Simulation summary

r²SCAN predicts that La$_{2}$TlGe$_{2}$ [P4/mbm] has a permittivity at 633 nm (ε1) of 1.6 and a permittivity at 633 nm (ε2) of 22.
r²SCAN predicts that Sr$_{2}$ZnSi [Amm2] has a calculated band gap of 0.0 eV.